First-principles data

1. Cu (#225), ordered alloy formed by replacing 1 out of every 16 Cu atoms with La, neutral Cu15La cell with Im-3m symmetry, [110] tension, lateral contraction and shears free to relax: DFT (r2SCAN) (remark: not checked against measurements; so low a stress is rough, and there may be a later peak; earlier instabilities weren't tested) ideal tensile strength (first peak of the true stress) 1.49 GPa, engineering tensile strain at the peak stress 4.4 %, change in the ideal tensile strength from the pure host's -72.6 %
2. gas-phase reaction Ru(NH2)2F3 + NH3 → Ru(NH2)3F2 + HF: ωB97X-D3(BJ) Ru-F distance (reacting bond in the first reactant) 1.91 Å, Ru-F Mayer bond order (reacting bond in the first reactant) 0.79, Hirshfeld charge on the Ru in the first reactant 0.81 e, H-N distance (reacting bond in the second reactant) 1.01 Å, H-N Mayer bond order (reacting bond in the second reactant) 1.00
3. Ga-Zn-O in the amorphous phase (Ga:Zn at. ratio 1:5), O atom (neighbours Ga at 1.81 Å (which has 3 O), Zn at 1.93 Å (4 O), Zn at 1.98 Å (4 O); 2.87 Å from the defect) at an O vacancy holding one H (charge +1; as H on metal; the missing O was bonded to 1 Ga and 3 Zn; nearest metals Zn at 1.9 Å, Ga at 2.0 Å, Zn at 2.0 Å, Zn at 2.4 Å and Zn at 3.1 Å): DFT (r2SCAN) (remark: not checked against measurements; a learned potential made the glass; without the cell's charged background, about 0.2 eV higher per unit of positive charge; with the core hole its sign may differ) initial-state O 1s binding-energy shift (relative to its element's mean in the defect-free film) -0.64 eV, initial-state O 1s binding-energy shift (relative to the same atom without the defect) -1.24 eV
4. α-quartz SiO2 (#154), complex formed by interstitial lithium and silicon-site magnesium, charge 0, spin 1/2, about C1 symmetry, nucleus: Mg with 4 O at 1.83 to 1.99 Å and 1 Li at 2.60 Å, part of the defect, 1.99 Å from the atom with the most spin: r2SCAN on HSE06 geometries quadrupole coupling eQVzz/h of ²⁵Mg -15.4 MHz, net spin on the atom (in its Voronoi cell) -0.005 electrons
5. In-Zn-O in the amorphous phase (In:Zn at. ratio 1:3), O atom (bonded to 1 In and 3 Zn at 1.93 to 2.18 Å), defect-free, melt-quenched sample 7: DFT (r2SCAN) (remark: such values missed their lab check; a learned potential made the glass) quadrupole coupling C_Q of ¹⁷O -1.43 MHz, field-gradient asymmetry η 0.84
6. gas-phase reaction B(OtBu)3 → B(OH)(OtBu)2 + Me2C=CH2: transition-state theory on r2SCAN-D4//PBE0-D3(BJ) (remark: not checked against measurements) log10 of the high-pressure rate constant in s⁻¹ (400 °C) -2.4
7. SiH2Cl2 on Si-precovered (8.9 nm⁻²), Si-terminated Mo3Si(110), surface cell area 1.35 nm²: RPBE//rev-vdW-DF2 (remark: the same calculation in rev-vdW-DF2 missed its lab check on clean surfaces; an adsorbed state may be short-lived; it binds differently on the clean surface) change in adsorption energy from the clean surface (positive if weaker) 0.98 eV
8. gas-phase dissociative electron attachment e⁻ + VCl3(NHtBu) → VCl2(NHtBu)⁻ (rearranged) + Cl: r2SCAN-D4//ωB97X-D3(BJ) (remark: not checked against measurements) thermochemical threshold energy at 0 K 2.09 eV
9. In-Zn-O in the amorphous phase (In:Zn at. ratio 1:1), O atom (bonded to 3 In and 1 Zn; 3.64 Å from the defect) at an O vacancy with one H 4.2 Å away (charge +1; as H on metal; the missing O was bonded to 3 In and 1 Zn; the metals nearest to the vacant site are In at 2.0 Å, In at 2.3 Å, In at 2.5 Å, Zn at 2.6 Å and Zn at 2.6 Å): DFT (r2SCAN) (remark: not checked against measurements; a learned potential made the glass; without the cell's charged background, about 0.2 eV higher per unit of positive charge; with the core hole its sign may differ) initial-state O 1s binding-energy shift (relative to its element's mean in the defect-free film) 0.04 eV, initial-state O 1s binding-energy shift (relative to the same atom without the defect) 0.08 eV
10. Ga-Zn-O in the amorphous phase (Ga:Zn at. ratio 2:1), O atom (bonded to 2 Ga and 1 Zn; 3.11 Å from the defect) at an O vacancy holding one H (charge +1; as H on metal; the missing O was bonded to 3 Ga; nearest metals Ga at 1.6 Å, Ga at 2.7 Å, Ga at 3.2 Å, Ga at 3.4 Å and Zn at 3.4 Å): DFT (r2SCAN) (remark: such values missed their lab check; a learned potential made the glass; the sign means little, as η is near 1) quadrupole coupling C_Q of ¹⁷O -5.13 MHz, field-gradient asymmetry η 0.96
11. the reaction MoO2(acac)2* → MoO2(CH3C(O)CHC(CH2)O)(acac)* + H* on Mo(321) precovered with 5.4 CH3 per nm², 1.67 nm² cell, acac: acetylacetonate: optB88-vdW//rev-vdW-DF2 (remark: the same calculation in rev-vdW-DF2 missed its lab check on clean surfaces' barriers; the layer rearranges into a higher form than its reference, and a lower one may exist; a stray imaginary mode, so a lower structure may lie near; the search may have missed a lower arrangement of the layer) activation barrier from the adsorbed reactant 0.70 eV
12. 4-atom Pd nanocluster on β-Si3N4(10-10) whose surface holds 4.5 NH2 and 4.5 NH per nm², most stable configuration found, no reaction with the surface: HSE06+D3(BJ)//r2SCAN+rVV10 (remark: the same calculation in r2SCAN+rVV10 missed its lab check; may include a change of the surface itself) binding energy per atom against isolated adatoms (positive if bound) 0.57 eV
13. gas-phase TS for protolytic formation of Ru(NH2)2Cl2 from Ru(NH2)Cl3 and NH3 with release of HCl, on the singlet potential energy surface: ωB97X-D3(BJ) H-Cl distance (forming bond) 1.40 Å, H-Cl Mayer bond order (forming bond) 0.72
14. the aqueous cleavage of the Si-O bond of SiF3-OAl(OH)3⁻ (a cluster model of a silicate of Al) by H3PO4, 3 further explicit waters, etchant at 1 mol/L, associative path: r2SCAN-D4/SMD//B3LYP-D4 (remark: this method missed its lab check; the metal has fewer neighbors than in many solids, so may react far more easily than its film; the metal may hold too few waters; forms with a further bridge, which can be much lower, were left out) Gibbs energy barrier at 25 °C (largest rise from the reactants or any minimum reached first) 44.3 kJ/mol, log10 of the Eyring rate per bond in s⁻¹ (25 °C, 1 mol/L of etchant) 5.0
15. tetragonal SrTiO3(001) with TiO2 termination, initially bare, after exchange of 0.8 O/nm², each for 2 Cl, 1.21 nm² surface cell: r2SCAN+rVV10 (remark: from a provisional projection) mean Cl-Ti ICOHP (added Cl bonded to 2 Ti) -2.44 eV, mean Cl-Ti bond order ICOBI (added Cl bonded to 2 Ti) 0.39
16. aqueous-phase reaction of F⁻ with the hafnium silicate model cluster SiF3–OHf(OH)3 that breaks the Si–O bond, 3 additional explicit H₂O, etchant at 1 mol L⁻¹, associative reaction path: ωB97M-V/C-PCM//B3LYP-D4 (remark: this method missed its lab check; the metal has fewer neighbors than in many solids, so may react far more easily than its film; the metal may hold too few waters; forms with a further bridge, which can be much lower, were left out) Gibbs energy barrier at 25 °C (largest rise from the reactants or any minimum reached first) 44.9 kJ/mol, log10 of the Eyring rate per bond in s⁻¹ (25 °C, 1 mol/L of etchant) 4.9
17. near-interface Cu_Ga in an a-SiO2/a-InGaZnO4 stack, depth in a-InGaZnO4 = 2.8 Å, relative to interface 1: DFT (r2SCAN) (remark: one site in one model; the glass itself may hold the carrier; includes a wider rearrangement of the stack; involves a charge at which the stack's own anions bond to each other) transition level above valence band of amorphous InGaZnO4 (+1/-1) 0.31 eV
18. AlEt3 adsorbed on chlorinated monoclinic HfO2(-111), with 2.3 terminal Cl and 6.9 bridging Cl per nm², molecular adsorption, coverage 0.76 nm⁻²: ωB97M-V//r2SCAN+rVV10 (remark: not checked against measurements; counts from the monomer, though the vapour can be largely dimers) adsorption energy (negative if bound) -0.91 eV
19. reactant complex of the gas-phase oxidative addition Ir(hfac)(CO) + SiH2Cl2 → IrH(SiHCl2)(hfac)(CO), singlet; hfac: hexafluoroacetylacetonate: r2SCAN-D4//ωB97X-D3(BJ) (remark: not checked against measurements) enthalpy at 298 K relative to the separated reactants -134.0 kJ/mol
20. the reaction SiH4* → SiH3* + H* on Si-terminated NiSi2(111) precovered with 1.7 PF3 per nm², 1.15 nm² cell: rev-vdW-DF2 Si-H distance in the transition state (breaking bond) 1.75 Å, magnitude of the transition state's imaginary frequency (rigid slab) 552 cm-1, net Bader charge on the adsorbate in the transition state -0.23 e, zero-point correction to the forward barrier -0.06 eV
21. Sb at the Cu(111)/TiN(111) coincidence interface with N-terminated TiN, substitutional on Cu (0.8 Å from the interface plane, one solute per 0.66 nm²), 4:3 commensurate cells, misorientation 30°, TiN strains -2.4% and -2.4%: DFT (r2SCAN) (remark: not checked against measurements; an idealized interface, with no sites tried inside the TiN) segregation energy from a substitutional site in bulk Cu (negative if bound) 0.97 eV
22. aqueous conversion of [VO(HPO4)(H2O)4] (distorted octahedral, doublet, ligand bound by 1 phosphoryl O, protonated at phosphoryl O) to [VO(HPO4)(H2O)3] (octahedral, doublet, ligand bound by 2 phosphoryl O, protonated at phosphoryl O), balanced by liquid water; ligand, in any protonation state: phosphate: r2SCAN-D4/SMD//B3LYP-D4 with no outer waters (remark: not checked against measurements) standard Gibbs energy change at 25 °C 0.7 kJ/mol
23. hafnon (HfSiO4), complex formed by a vacancy on the oxygen sublattice and antisite silicon on the hafnium sublattice, charge +1, spin 1/2, about Cs symmetry, nucleus: O with 2 Si at 1.65 to 1.98 Å and 1 Hf at 2.25 Å, 3.98 Å from the atom with the most spin: DD-PBE0 on HSE06 geometries (remark: this charge is never the stable one) isotropic ¹⁷O hyperfine coupling a -6.33 MHz, axial ¹⁷O hyperfine coupling b (A∥ = a + 2b) -1.01 MHz, quadrupole coupling eQVzz/h of ¹⁷O 5.19 MHz, net spin on the atom (in its Voronoi cell) 0.022 electrons
24. dissociation of adsorbed AlF into adsorbed Al and F on Rh(100): r2SCAN+rVV10//rev-vdW-DF2 (remark: this method puts whole depositions too far uphill) reaction energy (each species adsorbed separately) 1.60 eV
25. MgAl2O4 (#227), spinel structure, shear on (111) along [-1-12], other stresses relaxed: DFT (r2SCAN) strain energy (at 1.4% shear strain) 0.5 meV/atom, strain energy (at 3.5% shear strain) 2.9 meV/atom, strain energy (at 7% shear strain) 12.0 meV/atom, strain energy (at 10.5% shear strain) 27.7 meV/atom, strain energy (at 14% shear strain) 50.0 meV/atom, strain energy (at 17.5% shear strain) 78.7 meV/atom
26. zincblende SiC, complex formed by interstitial hydrogen and silicon-site boron, 3C polytype, charge 0, C3v symmetry, local vibrational mode: the highest of 2, mainly a stretch of C-H: DFT (r2SCAN) harmonic wavenumber 3088 cm-1, harmonic wavenumber (D in place of the defect's H) 2252 cm-1, harmonic wavenumber (¹³C in place of ¹²C at a C 1.09 Å from the defect's H) 3081 cm-1
27. Ga-Zn-O in the amorphous phase (Ga:Zn at. ratio 1:2), Zn atom (bonded to 4 O; 3.21 Å from the defect) at an O vacancy holding two H (charge 0; as two H on metals; the missing O was bonded to 1 Ga and 3 Zn; nearest metals Zn at 2.0 Å, Ga at 2.2 Å, Zn at 2.3 Å, Zn at 2.3 Å and Ga at 3.3 Å): DFT (r2SCAN) (remark: such values missed their lab check; a learned potential made the glass; the sign means little, as η is near 1) quadrupole coupling C_Q of ⁶⁷Zn 31.4 MHz, field-gradient asymmetry η 0.91
28. the aqueous cleavage of the B-N bond of B(NH2)(OH)-NHB(NH2)2 (a cluster model of boron nitride) by water (helped by H3PO4), 3 further explicit waters, etchant at 1 mol/L, associative path: ωB97M-V/C-PCM//B3LYP-D4 (remark: this method missed its lab check; in ωB97M-V/SMD it lies below a neighboring minimum, so is no barrier from that side) Gibbs energy of the second transition state relative to the separated reactants (H transfer, 25 °C) 12.8 kJ/mol
29. cubic SrTiO3 (Pm-3m) with a 6.25% Ce fraction on the Sr sublattice (1.0×10²¹ cm⁻³), regularly spaced neutral dopants, constrained to the pristine r2SCAN cell, no SO coupling: TASK on r2SCAN geometries (remark: not checked against measurements; forms that distort the whole host were lower) Fermi level above the conduction band edge 0.143 eV
30. corundum (Al2O3), interstitial iridium, charge +2, spin 1/2, about Ci symmetry, nucleus: Ir with 6 O at 2.03 to 2.22 Å and 2 Al at 2.29 Å, part of the defect and with the most spin: DD-PBE0 on HSE06 geometries (remark: transition-metal guests' couplings missed their lab check; the orbital term is left out, and may be large; the isotropic part lacks core polarization) axial ¹⁹³Ir hyperfine coupling b (A∥ = a + 2b) 17.5 MHz
31. cubic BAs (F-43m), C on As's site next to C on As's site, charge 0, Cs symmetry, local vibrational mode: the 5th highest of 12 found about its light atoms, mainly a stretch of B-C, in a phonon gap: DFT (r2SCAN) (remark: its lab check passed, but had no case like this; the structure may be metastable in r2SCAN; a nearby empty level may soften the modes too much; further local modes may be missing) harmonic wavenumber 520 cm-1, harmonic wavenumber (¹³C in place of ¹²C at both of the defect's C) 517 cm-1, harmonic wavenumber (¹⁰B in place of ¹¹B at a B 1.81 Å from the defect's C) 538 cm-1
32. HfZrO4 (Pc), C on O's site next to La on Hf's site, polar orthorhombic phase, Hf and Zr in alternate (001) planes, charge 0, spin 1/2, on the O site with 2 Hf and 2 Zr at a mean 2.19 Å, about C1 symmetry: PBEsol on HSE06 geometries (remark: this charge is never the stable one) net spin on all the C atoms 0.53 electrons, net spin on all the Hf atoms 0.03 electrons, net spin on all the La atoms 0.02 electrons, net spin on all the O atoms 0.32 electrons, net spin on all the Zr atoms 0.10 electrons